Mn$_{3}$Fe(001) slab (Immm) / DFT (r2SCAN) / surface energy γ 2.14 J m-2
CaThNb$_{2}$O$_{8}$ (C2) / hybrid DFT (HSE06) / static ε$_{r}$ 22.1
CdInAlTe$_{4}$ (I$\bar{4}$), temperature: 900, bands: hse06, doping: 19 / Boltzmann transport at a constant relaxation time (r²SCAN's bands fitted to HSE06's, with spin-orbit coupling) / Seebeck coefficient at 900 K and an electron concentration of 10¹⁹ cm⁻³ in the constant relaxation time approximation -435 μV/K / conductivity effective mass m*$_{c}$ for 10¹⁹ cm⁻³ n-type doping at 900 K 0.57 m_0 / electron Fermi-surface complexity factor (carrier density 10¹⁹ cm⁻³, T = 900 K) 2.3 / n-type PF_max (900 K, τ = 10 fs) 41.0 μW/(cm K²) / best-axis power factor S²σ at optimal electron doping at 900 K for a relaxation time of 10 fs 58.5 μW/(cm K²) / peak σS² along the most favorable axis relative to σS² along the least favorable axis at equal n-type doping (900 K) 8.4
Zn$_{4}$Sn$_{2}$O$_{7}$(O$_{3}$) (Imm2) / hybrid DFT (HSE06) / calculated smallest direct band-gap energy E$_{g}$,dir 2.49 eV
Zr$_{2}$GeAs$_{3}$ (P$\bar{4}$m2) / DFT (r2SCAN) / hyperbolic bandwidth 0.00 eV / chroma in the L*a*b* color space 4 / L* 75 / a* value -2 / b* value -3 / minimum ħω_p over polarizations 1.79 eV
SrGa$_{4}$O$_{7}$ (C2/c) / HSE06 with spin-orbit coupling, on the junction's k-mesh / calculated band gap of the junction material with spin-orbit coupling 4.41 eV
Sc$_{3}$Mg$_{2}$Pd$_{3}$ (P6$_{3}$/mcm) / isotropic Eliashberg theory in PBEsol / T$_{c}$ (isotropic Migdal–Eliashberg) 1.3 K
Nb5AlSn2 (I4/mcm), (112) surface / DFT (r2SCAN) / surface energy γ 1.99 J m-2